Computed values

r2SCAN with HSE06 band edges gives the vanadium/aluminum phosphide (001) interface (remark: this method failed a lab check: a barrier's change between two contacts on one III–V crystal; this method failed a lab check: a barrier's change between two nitrides or other such compounds on Si or Ge) a φ_Bn of 0.72 eV and a φ_Bp of 1.53 eV.

r2SCAN with HSE06 band edges predicts that the Pd2B/diamond(110) interface (remark: this method failed its lab check) has a φ_Bn of 4.17 eV and a φ_Bp of 1.13 eV.

r2SCAN with hybrid band edges gives an a-ZrO1.71N0.19/1L molybdenum disulfide stack (remark: a learned potential made the glass; this method failed its lab check) an electron tunneling barrier of 1.592 eV and a hole tunneling barrier of 1.056 eV.

r2SCAN with HSE06 band edges predicts that the titanium monoselenide/4H-SiC(000-1) interface (remark: this method failed its lab check) has a φ_Bn of 1.55 eV and a φ_Bp of 1.59 eV.

r2SCAN+rVV10 with HSE06 band edges predicts that a cadmium(0001) coating on zinc oxide (11−20) (wurtzite type) has a φ_Bn of 0.01 eV.

r2SCAN with hybrid band edges gives an a-Si0.8Nd0.2O1.9/gallium nitride stack (remark: a learned potential made the glass; this method failed a lab check: barrier for electrons; 4f levels left out) an electron tunneling barrier of 3.466 eV.

r2SCAN+rVV10 with HSE06 band edges gives TaRu(101)/RbSmSe2(10-14) (remark: this method failed a lab check: a barrier's change between two metals on one substrate; 4f levels left out) a φ_Bn of 0.31 eV and a φ_Bp of 2.20 eV.

r2SCAN+rVV10 with HSE06 band edges predicts that niobium arsenide (001)/indium phosphide (110) (remark: this method failed a lab check: a barrier's change between two metals on one substrate) has a φ_Bn of 0.58 eV and a φ_Bp of 0.80 eV.